{"formula": "tetragonal Mg2Ni", "sg": "I4/mcm, No. 140", "xc": "LDA", "bulk modulus [GPa]": 72}
{"formula": "trigonal CoTe2Zn", "sg": "P3m1, No. 156", "xc": "MACE-MPA-0 (machine-learned potential)", "bulk modulus [GPa]": 39}
{"formula": "PbNbO3", "sg": "Pm-3m", "xc": "PBE", "bulk modulus [GPa]": 178}
{"formula": "tetragonal AgFe6Pt", "sg": "P4/mmm, No. 123", "xc": "EAM (force field)", "bulk modulus [GPa]": 125}
{"formula": "monoclinic CoIr3Si4", "sg": "Pm, No. 6", "xc": "PET-OMat-S (machine-learned potential)", "bulk modulus [GPa]": 206}
{"formula": "trigonal HfS6TiZr", "sg": "P3m1, No. 156", "xc": "MACE-MPA-0 (machine-learned potential)", "bulk modulus [GPa]": 94}
{"formula": "tetragonal CuLiN2Pb", "sg": "P-4m2, No. 115", "xc": "PBE", "bulk modulus [GPa]": 86}
{"formula": "AlAs (aluminum arsenide)", "xc": "PET-OMat-S (machine-learned potential)", "bulk modulus [GPa]": 67, "lab value": "bulk modulus 77.9 GPa (zincblende)"}
{"formula": "Ir (iridium)", "xc": "AM05", "bulk modulus [GPa]": 392, "lab value": "bulk modulus 355 GPa (fcc)"}
{"formula": "monoclinic Hf2In2O7", "sg": "C2/m, No. 12", "xc": "MACE-MPA-0 (machine-learned potential)", "bulk modulus [GPa]": 102}
{"formula": "tetragonal SSiSn", "sg": "P4/nmm, No. 129", "xc": "PBEsol", "bulk modulus [GPa]": 52}
{"formula": "orthorhombic GeO8Si2Zr", "sg": "Cmm2, No. 35", "xc": "SevenNet-0+D3(BJ) (machine-learned potential)", "bulk modulus [GPa]": 233}
{"formula": "monoclinic GeMg2N4Si", "sg": "Pc, No. 7", "xc": "SevenNet-l3i5 (machine-learned potential)", "bulk modulus [GPa]": 157}
{"formula": "VTiN2", "sg": "P-3m1", "xc": "MACE-MPA-0 (machine-learned potential)", "bulk modulus [GPa]": 299}
{"formula": "hexagonal CaO2Sr", "sg": "P-6m2, No. 187", "xc": "rigid-ion Morse (force field)", "bulk modulus [GPa]": 91}
{"formula": "tetragonal Nb4Ru8TaTi3", "sg": "P4mm, No. 99", "xc": "PET-OMat-S (machine-learned potential)", "bulk modulus [GPa]": 216}